Task: estimate the r2SCAN+rVV10 result for the band of the bend of OH bonded to Si (mixed with the rock of CH3 bonded to Si; the lower in wavenumber of 2 such; one mode per cell) at the reacting site after the step O-H* + SiMe3(NMe2) → O-SiMe3* + HNMe2 on α-quartz SiO2(0001) with 9.7 geminal SiOH/nm² (slab model with a cell area of 1.4 nm²) (remark: the product may have lower forms).
Answer: relative contribution of the named vibration to the band 44 %